r2SCAN+rVV10 run on (0001) surface of β-Si3N4 bearing 6.0 NH2 and 6.0 NH per square nanometer, band of the antisymmetric N-H stretch of weakly hydrogen-bonded NH2 bonded to Si (one mode per cell) at the reacting site after the step N-H* + SiMe2(NMe2)2 → N-SiMe2(NMe2)* + HNMe2, cell area 1.5 nm² (remark: not checked against measurements; the product may have lower forms) finished: IIR per cell (E ⊥ surface) = 9.9 km/mol
DFT (PBEsol) run on Si(100)-(2×1) with the dangling bond of each dimer atom saturated by H, band of the scissor of CH2 bonded to two C (mixed with the antisymmetric deformation of CH3 bonded to C; one mode per cell) at the reacting site after the step Si-H* + Si(nPr)Cl3 → Si-Si(nPr)Cl2* + HCl, cell area 1.2 nm² (remark: not checked against measurements; the product may have lower forms) finished: IIR per cell (E ⊥ surface) = 0.0 km/mol